TbAuAs2 in Cmce | HSE06 (remark: 4f levels left out) | calculated band gap 0.00 eV
MnPd2F6 in P-31m | r2SCAN+U | formation energy -1.92 eV per atom
Lu2Ni2Ga in Immm | r2SCAN | formation energy -0.60 eV per atom
PbPtF6 in R-3 | HSE06 | volume 13.7 Å³ per atom